Calculated properties

According to DFT (r2SCAN), Sr2Al3Sn (R-3m) has a ρλ along the worst axis of 17.9 ×10⁻¹⁶ Ω m². According to DFT (r2SCAN), YRh2Au (P4/mmm) has a CIELAB lightness of 75, a CIELAB red-green coordinate a* of 3, a CIE b* of -4 and a chroma in the CIE L*a*b* colour space of 5. At the r2SCAN+rVV10 level, ordered Rb0.25Na0.75CaCl3 (Im-3) shows a shortest Ca–Cl bond length of 2.71 Å, a shortest Na–Cl bond length of 2.73 Å and a shortest Rb–Cl bond length of 3.63 Å. At the r2SCAN+U level, CuCdZnF6 (C2/c) shows a Cu 3d electron count per atom (filled states) of 9.1, a VBM-referenced center of mass of the occupied Cu 3d partial DOS of -2.99 eV, a Cd 4d electron count per atom (filled states) of 10, a VBM-referenced center of mass of the occupied Cd 4d partial DOS of -5.71 eV, a Zn 3d electron count per atom (filled states) of 10 and a VBM-referenced center of mass of the occupied Zn 3d partial DOS of -3.33 eV.